Calculated properties

Crystal	Symmetry	System	Functional	Remark	Result
Zr8N8Te3Se	Imm2, #44	-	PET-OMAD-S (machine-learned potential)	-	bulk modulus K 141 GPa
Sr3Si2As4(001) surface	C2/c, #15	6.2 Å film	PBEsol	doubtful: this method may have relaxed the cell to another structure than the given one	electron affinity 3.44 eV
Au3AgSn2 intermetallic	Cmcm, #63	(100) face, 12.0 Å film	r²SCAN	-	average nearest-neighbor distance 2.831 Å; extent of the slab's atomic coordinates along the surface normal 10.25 Å; separation of the closest pair of atoms 2.802 Å
LiH4AsCO3	P21/c	-	PBEsol	-	calculated bandgap energy 4.56 eV
SrMgGa4	P-6m2	(11-20) surface, 6.6 Å film	r²SCAN	-	density of states within about 0.2 eV of the Fermi energy 0.472 states/eV per atom
AgIn intermetallic	P21/m, #11	(100) face, 6.5 Å film	HISS	doubtful	density of states within about 0.2 eV of the Fermi energy 0.436 states/eV per atom
SrPt2Cd4	P42/mnm	-	OFR2	-	density of states within about 0.4 eV of the Fermi energy 0.369 states/eV per atom
TiAgAl3 intermetallic	R3m, #160	neutral Ti vacancy (V_Ti), 35-atom cell	PBEsol	-	density of states within about 0.4 eV of the Fermi energy 0.536 states/eV per atom
LaIrIn4 intermetallic	Pmma, #51	(001) face, 7.4 Å film	vdW-DF-C09	-	density of states within about 0.2 eV of the Fermi energy 0.673 states/eV per atom
LaPtAs	P-6m2	Ba substituting for La, 1 in 12	r²SCAN	-	a-axis lattice constant 4.368 Å; cell length c 4.139 Å; average bond length at the dopant site (12 nearest neighbors) 3.328 Å; relative change in mean atomic volume 1.075 %
In3PAsSb	P-4m2	neutral In-on-As antisite, 24-atom cell	r²SCAN	-	average outward relaxation of the first-neighbor shell around the defect 0.122 Å; maximum host-atom displacement Δr_max 0.159 Å
zirconium cobalt germanide Zr2CoGe	P21/m, #11	(001) face, 13.7 Å film	HSE06	-	density of states within about 0.2 eV of the Fermi energy 0.572 states/eV per atom
manganese(II) fluorosulfate	P-3, #147	-	MACE-MPA-0+D3(BJ) (machine-learned potential)	-	bulk modulus K 15 GPa
Nb4Pd5	I4/mmm	neutral Pd vacancy (next to 4 Nb and 8 Pd), 27-atom cell, Pd-rich	r2SCAN-L	doubtful: it includes the strain energy of another functional's geometry	E_form 1.82 eV
YRhPtSi2	P4/nmm	neutral Y vacancy, 40-atom cell, from the pure elements	SG4	doubtful: it includes the strain energy of another functional's geometry	E_form 4.75 eV
ordered WS1.75Te0.25	Pm, #6	Br dopant on a S site (Br_S) (site 6 of 7), 1 in 28	optB88-vdW	doubtful: it includes the strain energy of another functional's geometry	energy of substitution 2.09 eV
CaC6	R-3m	Zr substituting for Ca, 1 in 8	r2SCAN+rVV10	doubtful	energy of substitution 1.25 eV
Sn4Sb3Te	Cmmm	neutral Sb interstitial, 32-atom cell, from the pure elements	PBEsol	-	E_form 1.79 eV
yttrium aluminum oxide Y6Al2O	Fm-3m, #225	(111) face, 21.8 Å film	HISS	-	workfunction 3.62 eV
IrRhAl2 intermetallic	Fm-3m, #225	(110) face, 6.3 Å film	PBEsol	-	workfunction 4.98 eV
chrome carbide	R-3c, #167	Fe dopant on a Cr site (Fe_Cr), 1 in 24	PBEsol	-	density of states within about 0.4 eV of the Fermi energy 1.029 states/eV per atom; spin polarization near the Fermi level 0.31 %; net spin magnetisation per cell 1.754 μ_B; maximum atom-resolved spin moment 0.615 μ_B
zirconium nitride Zr3N2	R-3c, #167	Pb dopant on a Zr site (Pb_Zr), 16.7% Pb	r²SCAN	-	density of states within about 0.4 eV of the Fermi energy 0.337 states/eV per atom
Fe3RuCoNi2 intermetallic	Amm2, #38	-	r²SCAN	-	volumetric mass density 8.953 g/cm^3; average nearest-neighbor distance 2.438 Å; a-axis lattice constant 2.924 Å; unit-cell edge length b 4.028 Å; cell length c 28.03 Å; average distance from Fe to its 8 nearest neighbors 2.491 Å
tantalum tungsten molybdenum arsenide TaW2MoAs6	Cm, #8	neutral W vacancy (V_W) (6-fold site), 30-atom cell, from the pure elements	HSE06	doubtful: it includes the strain energy of another functional's geometry	E_form 2.18 eV